{"formula": "(2×1)-reconstructed Si(100) surface with each dimer atom capped by a single H", "case": "band of the skeletal bend at N bonded to two C and Hf (mixed with the skeletal bend at Hf bonded to three N and Si; the higher in wavenumber of 2 such; 2 modes per cell) at the reacting site after the step Si-H* + Hf(NEtMe)4 → Si-Hf(NEtMe)3* + HNEtMe, simulation cell of 1.2 nm²", "xc": "GGA-PBEsol", "remark": "not checked against measurements; the product may have lower forms", "integrated IR absorption intensity per cell, polarised along the surface normal [km/mol]": 7.2}
{"formula": "hydroxylated α-cristobalite SiO2(101) (single silanols, 4.9 OH/nm²)", "case": "band of the O-H stretch of OH bonded to Si (the lower in wavenumber of 2 such; one mode per cell) at the reacting site after the step O-Hf(C5H5)(NMe2)2* → O-HfH(C5H5)(NMe2)* + MeN=CH2 (earlier: HfCp(NMe2)3 binds at O-H and loses NMe2 as HNMe2), simulation cell of 1.6 nm²", "xc": "rev-vdW-DF2", "remark": "not checked against measurements; the product may have lower forms", "integrated IR absorption intensity per cell, polarised along the surface normal [km/mol]": 37}
{"formula": "β-Si3N4(0001) with 6.0 NH2 and 6.0 NH per nm²", "case": "band of the antisymmetric N-C stretch of CH3 bonded to N (mixed with the skeletal bend at Si bonded to two C and two N; one mode per cell) at the reacting site after the step N-H* + SiMe2(NMe2)2 → N-SiMe2(NMe2)* + HNMe2, 1.5 nm² cell", "xc": "GGA-PBEsol", "remark": "not checked against measurements; the product may have lower forms; rough, from few k-points", "IR band intensity per simulation cell (sum over both field directions parallel to the surface) [km/mol]": 51}
{"formula": "(110)-oriented germanium with hydrogen surface termination outside the reaction site", "case": "band of the bend of GeH bonded to three Ge (4 modes per cell) at the reacting site before the step Si2H6(g) → Si2H5* + H* (at two bonded surface atoms (bare Ge and bare Ge)), simulation cell of 1.4 nm²", "xc": "rev-vdW-DF2", "remark": "not checked against measurements", "integrated IR absorption intensity per cell, polarised along the surface normal [km/mol]": 3.4}
{"formula": "hydroxylated wurtzite ZnO(0001) (5.6 bridging OH/nm²)", "case": "band of the antisymmetric Mo-O stretch of O bonded to Mo and Zn (one mode per cell) at the reacting site after the step O-H* + MoO2Cl2 → O-MoO2Cl* + HCl, simulation cell of 1.1 nm²", "xc": "r2SCAN+rVV10", "remark": "not checked against measurements; the slab has an unscreened polarization field; the product may have lower forms", "integrated IR absorption intensity per cell, polarised along the surface normal [km/mol]": 0.6}
{"formula": "hydroxylated monoclinic HfO2(-111), with 2.3 terminal OH and 2.3 bridging OH per nm²", "case": "band of the O-H stretch of weakly hydrogen-bonded OH bonded to Hf (one mode per cell) at the reacting site after the step Mo(CO)6 → Mo(CO)5* + CO, 1.3 nm² cell", "xc": "GGA-PBEsol", "remark": "not checked against measurements; the product may have lower forms", "integrated IR absorption intensity per cell, polarised along the surface normal [km/mol]": 7.3}
{"formula": "hydroxylated α-Al2O3(0001), with 15.3 bridging OH per nm²", "case": "band of the rock of CH3 bonded to Si (mixed with the bend of OH bonded to two Al; the 2nd highest in wavenumber of 3 such; 2 modes per cell) at the reacting site after the step O-H* + SiMe3Cl → O-SiMe3* + HCl, 1.4 nm² cell", "xc": "GGA-PBEsol", "remark": "not checked against measurements; the product may have lower forms", "integrated IR absorption intensity per cell, polarised along the surface normal [km/mol]": 3.0}
{"formula": "OH/H2O-terminated AlN(0001) (3:1 ratio, all surface Al atoms capped)", "case": "band of the scissor of OH2 bonded to Al (the higher in wavenumber of 2 such; one mode per cell), simulation cell of 1.0 nm²", "xc": "GGA-PBEsol", "remark": "not checked against measurements; the slab has an unscreened polarization field; rough, from few k-points", "IR band intensity per simulation cell (sum over both field directions parallel to the surface) [km/mol]": 120}